Calculated properties

- OH-terminated hexagonal La2O3(0001) at a coverage of 10.0 OH nm⁻², reaction O-H* + Hf(NMe2)4 → O-Hf(NMe2)3* + HNMe2 (Hf(NMe2)4 = tetrakis(dimethylamido)hafnium) at a full inhibitor layer of butanethiol (bound by BuSH + OH* → C4H9S* + H2O; 5.8 per nm²), 1.20 nm² surface unit cell: rev-vdW-DF2//r2SCAN+rVV10 (remark: not checked against measurements; from a constrained structure, not a true saddle; the slab has a lower form; the surface has many forms, and lower ones may exist) ETS relative to the separated reactants 10.96 eV, barrier height measured from the adsorbed state 11.51 eV, ΔETS, inhibited minus uninhibited surface, each at its best site 12.25 eV
- β-phase Si3N4 (0001) facet with areal densities [Cl] = 6.0 nm⁻² and [NH] = 6.0 nm⁻², reaction Ru(tmm)(CO)3 → Ru(tmm)(CO)2* + CO (Ru(tmm)(CO)3 = tricarbonyl(trimethylenemethane)ruthenium), 1.50 nm² surface unit cell: rev-vdW-DF2//r2SCAN+rVV10 (remark: not checked against measurements) energy of the adsorbed products relative to the separated reactants 1.30 eV, reaction energy to the fully separated products, referenced to the separated reactants 1.36 eV, energy of desorption of the volatile product 0.07 eV
- bare Ru(0001), reaction HfCp2Me2 → C12H15Hf* + H* (by C-H scission; HfCp2Me2 = bis(cyclopentadienyl)dimethylhafnium) at a full inhibitor layer of aniline (bound by aniline → C6H6N* + ½ H2; 1.9 per nm²), 1.57 nm² cell: optB88-vdW//r2SCAN+rVV10 (remark: not checked against measurements) ETS relative to the separated reactants -0.31 eV, barrier height measured from the adsorbed state 0.62 eV, ΔETS, inhibited minus uninhibited surface, each at its best site 0.65 eV, energy of the adsorbed products relative to the separated reactants -1.01 eV
- methylated amorphous SiO2 (a model of SiOCH), with 2.8 Si-CH3 and 1.4 OH per nm², carrying the product of O-H* + Mo(C6H6)2 → O-Mo(C6H6)(C6H6·H)*, H2 adsorbed, 1.45 nm² surface unit cell: r2SCAN+rVV10 (remark: one patch of a glass that a learned potential made; the slab may have a lower form) shift in the slab cell's dipole moment caused by adsorption (positive end towards vacuum counted as positive) 0.00 e Å, ZPVE contribution to the adsorption energy 0.05 eV, ΔS_ads (harmonic, 250 °C, 1 bar) -68 J/(mol K)
- clean Mo(110), reaction MoCl5 → MoCl4* + Cl* at a full inhibitor layer of iodoethane (bound by EtI → C2H5* + I*; 2.6 per nm²), less one molecule per cell,, lateral cell area 1.54 nm², under 10 Pa of gas: transition-state theory on r2SCAN+rVV10 (remark: not checked against measurements; an upper limit; the inhibitors move aside, over an unknown barrier; with estimated vibrations) log10 of the reactive sticking coefficient at 400 °C 0.0
- Si(110):H with one Si–H bond per top-layer atom, reaction GeCl4 → GeCl3* + Cl* (opening one of the surface's Si-Si bonds), 1.25 nm² surface unit cell: HSE06-D3(BJ)//r2SCAN+rVV10 (remark: r2SCAN+rVV10 missed its lab check on barriers; a lower path may exist; a structure isn't fully relaxed) barrier height measured from the adsorbed state 3.16 eV, ETS relative to the separated reactants 2.73 eV
- clean W(110), MoF6 adsorbed on a full inhibitor layer of (dimethylamino)trimethylsilane (bound by SiMe3(NMe2) → SiC5H14N* + ½ H2; 2.0 per nm²), 1.48 nm² surface unit cell: r2SCAN+rVV10 (remark: not checked against measurements) molecular adsorption energy (negative if bound) -2.62 eV
- distorted bare cubic TaN(100) surface, reaction HfCp(OMe)3 → C8H13HfO3* + H* (by C-H scission, with the H going to the surface's N; HfCp(OMe)3 = (cyclopentadienyl)trimethoxohafnium), 1.54 nm² surface unit cell: optB88-vdW//r2SCAN+rVV10 (remark: r2SCAN+rVV10 missed its lab check on barriers; its electronic state is in doubt; the ideal slab's distortion is peculiar to this cell) barrier height measured from the adsorbed state 1.42 eV
- Si0.5Ge0.5(100)-(2×1), with one H on each dimer atom, reaction Ge-H* + Si3H8 → Ge-SiH3* + SiH3(SiH3), 1.22 nm² cell, gas at 10 Pa: transition-state theory on ωB97M-V//r2SCAN+rVV10 (remark: r2SCAN+rVV10 missed its lab check on sticking probabilities; one random arrangement of the alloy; with estimated vibrations) base-10 logarithm of the per-site net rate in s⁻¹ at 150 °C, assuming no competing reactions -23.9, base-10 logarithm of the per-site net rate in s⁻¹ at 250 °C, assuming no competing reactions -19.5, base-10 logarithm of the per-site net rate in s⁻¹ at 350 °C, assuming no competing reactions -16.4, base-10 logarithm of the per-site net rate in s⁻¹ at 450 °C, assuming no competing reactions -14.2
- clean Cu(111), H2 adsorbed on a full inhibitor layer of butyl(dimethylamino)dimethylsilane (bound by SiMe2(nBu)(NMe2) → SiC8H20N* + ½ H2; 1.3 per nm²), lateral cell area 1.48 nm², under 10 Pa of gas: transition-state theory on rev-vdW-DF2//r2SCAN+rVV10 (remark: r2SCAN+rVV10 missed its lab check on layers' densities and losses) log₁₀ of the equilibrium fractional surface coverage of the undissociated molecule at 250 °C, reactions excluded -7.5
- a-Al2O3 with a surface OH coverage of 7.2 per nm², reaction [C6H5O3P]H* + MoCl5 → [C6H5O3P]MoCl4* + HCl at a full inhibitor layer of phenylphosphonic acid (bound by PhPO3H2 + OH* → PC6H6O3* + H2O; 3.6 per nm²), less one molecule per cell,, 1.11 nm² surface unit cell: HSE06-D3(BJ)//r2SCAN+rVV10 (remark: not checked against measurements; an unconfirmed saddle; one patch of a glass that a learned potential made; the reference layer relaxed to a lower form; the slab has a lower form) ETS relative to the separated reactants 1.04 eV, barrier height measured from the adsorbed state 2.30 eV
- (-111) facet of monoclinic HfO2 bearing 2.3 terminal and 2.3 bridging hydroxyl (OH) groups per square nanometer, reaction Hf(NMe2)4 → Hf(NMe2)3* + NMe2* (Hf(NMe2)4 = tetrakis(dimethylamido)hafnium) at a full inhibitor layer of aniline (bound by aniline + OH* → C6H6N* + H2O; 4.6 per nm²), less one molecule per cell,, 1.31 nm² surface unit cell: r2SCAN+rVV10 (remark: not checked against measurements; from a constrained structure, not a true saddle) ETS relative to the separated reactants 3.23 eV, barrier height measured from the adsorbed state 3.98 eV, ΔETS, inhibited minus uninhibited surface, each at its best site 5.51 eV
- TiN(111) with NH adsorbed at full coverage in the would-be N positions of the next layer, reaction N-H* + MoF6 → N-MoF5* + HF, lateral cell area 0.93 nm², under 10 Pa of gas: transition-state theory on r2SCAN+rVV10 (remark: not checked against measurements) Ea,des of the gaseous product at 250 °C (Arrhenius) 0.57 eV, log10 of the prefactor of desorption of the gaseous product in s⁻¹ at 250 °C 15.5, decadic logarithm of the rate constant for release of the gaseous product from the surface in s⁻¹ at 250 °C 10.0
- amorphous WO3 with 4.1 OH per nm² (a model of tungsten's native oxide), reaction Mo(cht)(CO)3 → Mo(cht)(CO)2* + CO (Mo(cht)(CO)3 = tricarbonyl(cycloheptatriene)molybdenum), 1.46 nm² cell: r2SCAN+rVV10 (remark: this method missed its lab check on barriers; a structure isn't fully relaxed; one patch of a glass that a learned potential made; the path was followed in a higher electronic state) barrier height measured from the adsorbed state 1.73 eV, ETS relative to the separated reactants 0.78 eV
- OH-terminated disordered RuO2 layer on Ru(0001) at 3.8 OH/nm², modelling native ruthenium oxide, reaction HfCp(OMe)3 → Hf(C5H5)(OMe)2* + OMe* (HfCp(OMe)3 = (cyclopentadienyl)trimethoxohafnium), 1.57 nm² surface unit cell: r2SCAN+rVV10 (remark: one patch of a glass that a learned potential made; the saddle may be that of another motion) dTS(Hf–O) of the bond cleaved in the reaction 3.52 Å, lower bound on the magnitude of the imaginary vibrational frequency at the transition state 35 1/cm
- hydroxyl-covered wurtzite ZnO(0001) (bridging OH coverage 5.6 nm⁻²), reaction Ru(tmm)(CO)3 → Ru(tmm)(CO)2* + CO (Ru(tmm)(CO)3 = tricarbonyl(trimethylenemethane)ruthenium) at a full inhibitor layer of (dimethylamino)trimethylsilane (bound by SiMe3(NMe2) + H* → SiC3H9* + C2H7N; 2.8 per nm²), lateral cell area 1.44 nm², under 10 Pa of gas: transition-state theory on r2SCAN+rVV10 (remark: not checked against measurements; a structure isn't fully relaxed; from a constrained structure, not a true saddle; the polar slab has an unscreened field; with estimated vibrations) log10 of the pre-exponential factor for the reaction from the adsorbed state in s⁻¹ at 250 °C 12.5, base-10 logarithm of the unimolecular rate constant from the adsorbed state in s⁻¹ at 250 °C -18.8
- bare Pt(111), reaction Ru(acac)2(CO)2 → C12H13O6Ru* + H* (by C-H scission; Ru(acac)2(CO)2 = bis(acetylacetonato)dicarbonylruthenium), 1.67 nm² cell: optB88-vdW//r2SCAN+rVV10 (remark: not checked against measurements; its electronic state is in doubt) energy of the adsorbed products relative to the separated reactants -2.38 eV
- native oxide of Co metal (wurtzite CoO(0001) model, 5.7 bridging OH groups per nm²), reaction Mo(NtBu)2(NMe2)2 → Mo(NtBu)2(NMe2)* + NMe2* (Mo(NtBu)2(NMe2)2 = bis(tert-butylimido)bis(dimethylamido)molybdenum), 1.40 nm² surface unit cell: r2SCAN+rVV10 dTS(Mo–O) of the bond formed in the reaction 2.19 Å, dTS(N–Co) of the bond formed in the reaction 1.91 Å, dTS(Mo–N) of the bond cleaved in the reaction 3.10 Å, lower bound on the magnitude of the imaginary vibrational frequency at the transition state 110 1/cm
- a-Si2N2O (NH2: 1.7 nm⁻², OH: 3.4 nm⁻², NH: 3.4 nm⁻²), reaction O-H* + Mo(PhEt)2 → O-Mo(PhEt)(PhEt·H)* (Mo(PhEt)2 = bis(ethylbenzene)molybdenum), lateral cell area 1.18 nm², under 10 Pa of gas: transition-state theory on rev-vdW-DF2//r2SCAN+rVV10 (remark: this method missed its lab check on sticking probabilities; a higher saddle may lie on the way; a lower path may exist; an unconfirmed saddle; from a constrained structure, not a true saddle; its edge-sharing tetrahedra may be unusually reactive; one patch of a glass that a learned potential made; the slab has a lower form) Arrhenius parameter Ea for the rate constant from the adsorbed state at 250 °C 1.27 eV, base-10 logarithm of the unimolecular rate constant from the adsorbed state in s⁻¹ at 250 °C -0.4, common logarithm of the rate coefficient for the reverse process (per second) at 250 °C 7.7, log10 of the site-normalized forward reaction rate in s⁻¹ at 250 °C, treating the reaction as irreversible -7.7
- bare Si-Co-Si-terminated CoSi2(111) surface, reaction aniline → NHPh* + H* (by N-H scission), 1.10 nm² surface unit cell: r2SCAN+rVV10 Bader charge on the reacting Co atom in the transition state -1.08 e, Bader charge on the reacting N atom in the transition state -1.42 e, Bader charge on the reacting H atom in the transition state 0.14 e
- clean Co(0001), MoCl5 adsorbed on a full inhibitor layer of ethanol (bound by EtOH → C2H5O* + ½ H2; 5.4 per nm²), lateral cell area 1.47 nm², under 10 Pa of gas: transition-state theory on rev-vdW-DF2//r2SCAN+rVV10 (remark: not checked against measurements; it binds more strongly between the inhibitors; the adsorbed precursor is ionized, so this holds only at about one per cell; with estimated vibrations) log₁₀ of the equilibrium fractional surface coverage of the undissociated molecule at 400 °C, reactions excluded -2.7
- non-crystalline Ta2O5 (OH coverage 4.7 nm⁻²) carrying the Ru(chd)(CO)2* fragment of Ru(chd)(CO)3 → Ru(chd)(CO)2* + CO, reaction Ru(chd)(CO)2* + H2 → Ru(chd)(CO)2(H2) (which leaves the surface), 1.27 nm² surface unit cell: rev-vdW-DF2//r2SCAN+rVV10 (remark: not checked against measurements; one patch of a glass that a learned potential made; the precursor's own reaction is doubtful; the slab has a lower form) energy of the adsorbed products relative to the separated reactants -0.16 eV, reaction energy to the fully separated products, referenced to the separated reactants 0.66 eV, energy of desorption of the volatile product 0.82 eV
- bare Rh(111), reaction Hf(NMe2)4 → Hf(NMe2)3* + NMe2* (Hf(NMe2)4 = tetrakis(dimethylamido)hafnium) at a full inhibitor layer of butanethiol (bound by BuSH → C4H9S* + ½ H2; 7.0 per nm²), less one molecule per cell,, 0.99 nm² cell, gas at 10 Pa: transition-state theory on r2SCAN+rVV10 (remark: not checked against measurements; a surface atom is drawn up, over an unknown barrier; from a constrained structure, not a true saddle; r2SCAN+rVV10's magnetism here may be an artefact; the final products' energy is unknown; the reference layer relaxed to a lower form; with estimated vibrations) base-10 logarithm of the per-site net rate in s⁻¹ at 150 °C, assuming no competing reactions -69.7, base-10 logarithm of the per-site net rate in s⁻¹ at 250 °C, assuming no competing reactions -57.7, base-10 logarithm of the per-site net rate in s⁻¹ at 350 °C, assuming no competing reactions -49.5
- bare Ru(0001) versus amorphous HfO2 with 6.7 OH per nm², initial uptake of tetrakis(ethylmethylamido)hafnium with no inhibitor, precursor at 10 Pa: transition-state theory on rev-vdW-DF2//r2SCAN+rVV10 (no better than guessing on published processes) (remark: this method missed its lab check on sticking probabilities; first steps on ideal surfaces, not a film's selectivity; one patch of a glass that a learned potential made; this approach missed its lab check on selectivity; uptake on HfO2 may be too high; uptake on Ru(0001) may be too high) log10 uptake rate on Ru(0001) minus log10 uptake rate on HfO2 at 150 °C 0.0, log10 uptake rate on Ru(0001) minus log10 uptake rate on HfO2 at 250 °C 0.0, log10 uptake rate on Ru(0001) minus log10 uptake rate on HfO2 at 350 °C 0.0